DFT results

1. LaO6Sc2Y (P-3m1, no. 164), 1 + 1 superlattice: PW91 mh* (harmonic average over directions) 1.614 mₑ
2. ordered PbSnTe0.5S0.5Se (P4/mmm, no. 123), 3 + 3 superlattice: DFT-PBEsol cell volume per atom 28.1 Å³ per atom
3. GaS (gallium(II) sulfide), isolated sheet: HSE06@PBE calculated direct gap Eg,dir 3.728 eV
4. AgAuNbSc2Ta (Cm, no. 8), 1 + 1 superlattice: DFT-PBE E_f -0.10 eV per atom
5. ordered PtS0.5Se0.5Te (P3m1, no. 156): DFT-PBEsol D(E) averaged from about 0.4 eV below to about 0.4 eV above EF 0.316 states/eV per atom
6. ordered Na0.5Li0.5SbSe2 (Pmm2, no. 25), 3 + 3 superlattice: DFT-r2SCAN density 4.980 g cm⁻³, length of lattice vector a 5.757 Å, b-axis lattice constant 12.17 Å, cell length c 8.412 Å, average distance between Li and its 6 nearest neighbours 2.911 Å, average distance between Na and its 6 nearest neighbours 2.962 Å
7. Sr2SeS (P4/mmm), 3 + 3 superlattice: HSE06@PBE calculated band gap 3.21 eV
8. SSeSn, isolated sheet, two layers, parallel, Se over Se: revPBE+D3 calculated band gap 0.79 eV